HSE06 gives tetragonal Cs₅HBr₄ in I4/mmm, no. 139 a calculated lowest direct bandgap of 3.928 eV. LDA predicts that a neutral V_{Co} center in tetragonal YCo₂Si₂ in I4/mmm, no. 139 (25-atom cell, μi = μi(pure element)) (remark: doubtful: it includes the strain energy of another functional's geometry) has an E_f of 1.88 eV. r2SCAN+rVV10 predicts that triclinic PtTeCl₂ in P-1, no. 2 (remark: doubtful) has a hole conductivity effective mass (directional harmonic mean) of 1.288 mₑ. PET-OMAD-S+D3(BJ) (machine-learned potential) gives monoclinic ordered In₀.₇₅Ga₀.₂₅Te₀.₂₅Se₀.₅S₀.₂₅ in Pm, no. 6 a formation energy from the elements of -0.42 eV atom⁻¹. r2SCAN+D3(BJ) predicts that triclinic CdAlCl₄ in P-1, no. 2 has a calculated lowest direct bandgap of 3.589 eV. r²SCAN gives RbK5AsBi in P-6m2 a formation energy from the elements of -0.45 eV atom⁻¹. HSE06 predicts that monoclinic Ba₈Au₂P in C2/m, no. 12 has a DOS within ~0.4 eV of EF of 0.898 states/eV per atom. r²SCAN predicts that monoclinic Nb₃W₂ in C2/m, no. 12 has an atomic volume of 17.0 Å³/atom.